r²SCAN run on Si7C4Ge3 (R3) finished: unit-cell edge length a = 9.053 Å, c lattice constant = 8.429 Å
rev-vdW-DF2 run on orthorhombic Rb₂PdSe₂ (Immm, No. 71), neutral point defect Seᵢ, relative to the pure elements, supercell of 35 atoms (remark: doubtful: it includes the strain energy of another functional's geometry) finished: E_f = 0.87 eV
GGA-PBEsol run on MgPdF₄, (010)-oriented slab, thickness ≈ 13 Å, indexed as {110} in the underlying tetragonal cell, H substituted for the outermost F finished: workfunction = 5.90 eV
r²SCAN run on monoclinic SrAl₄O₇ (C2/c, No. 15), point defect Hf_Sr, 1 out of 4 (remark: doubtful: the moment doesn't fit the electron count, so bands are partly filled on this k-mesh) finished: total spin moment ms of the cell = 0.960 Bohr magnetons, highest spin magnetic moment among all atomic sites = 0.409 Bohr magnetons
GGA-PBEsol run on tetragonal Ni₉GeSb₂ (P4/mmm, No. 123), point defect Pt_Ni (site 4 of 4), dopant: Pt, 5.56% finished: density of states within about 0.4 eV of the Fermi energy = 0.690 states/eV per atom
r2SCAN+D3(BJ) run on orthorhombic CuSiO₃ (Pmma, No. 51), point defect C_O (2-fold site), 1 out of 24 (remark: not the ground state) finished: total spin moment ms of the cell = 10 Bohr magnetons, highest spin magnetic moment among all atomic sites = 0.889 Bohr magnetons
WC+SOC run on hexagonal Sc₂SbBi (P6₃/mmc, No. 194), point defect P_Sb, dopant: P, 25% finished: density of states within about 0.4 eV of the Fermi energy = 0.358 states/eV per atom
HSE run on monoclinic Eu₂CN₂Cl₂ (C2/m, No. 12) finished: calculated band gap Eg = 2.97 eV
GGA-PBEsol run on monoclinic Si₁₁C₃ (Cm, No. 8) finished: density of states within about 0.4 eV of the Fermi energy = 0.193 states/eV per atom
GGA-PBEsol run on monoclinic CdHgZn₃Te₅ (Cm, No. 8) (remark: without LO-TO splitting) finished: highest phonon wavenumber at q = 0 (without LO–TO splitting) = 184 1/cm
GGA-PBEsol run on ZnTe, substitutional vanadium on the zinc site, dopant: V, 6.25% finished: calculated widest band gap in the vicinity of the Fermi level = 0.574 eV, calculated highest occupied to lowest unoccupied eigenvalue gap = 0.000 eV [measured: undoped ZnTe (cubic, F-43m): band gap 2.26 eV (300 K)]
r²SCAN run on orthorhombic TaAlB (Cmcm, No. 63), (001)-oriented surface, 6.2 Å slab finished: density of states within about 0.2 eV of the Fermi energy = 0.361 states/eV per atom
PBEsol+DMFT run on orthorhombic CuGeO₃ (Pmma, No. 51) finished: maximum long-time d-shell magnetic moment in the paramagnetic phase = 0.865 Bohr magnetons, highest instantaneous on-site magnetic moment of the d electrons = 0.942 Bohr magnetons
N12 run on rhombohedral Ti₂Ru₃Sb₂ (R3m, No. 160), (112̄0)-oriented surface, 4.4 Å slab finished: E_vac − E_CBM = 3.72 eV
r²SCAN run on tetragonal Ca₂Ir₂GaSi (P4mm, No. 99), neutral point defect Hᵢ, 24-atom supercell finished: greatest distance moved by any host atom = 0.135 Å
optB88-vdW run on cubic Rb₂SiF₆ (Fm3̄m, No. 225), (110)-oriented surface, 11.9 Å slab finished: calculated minimum vertical band gap = 6.930 eV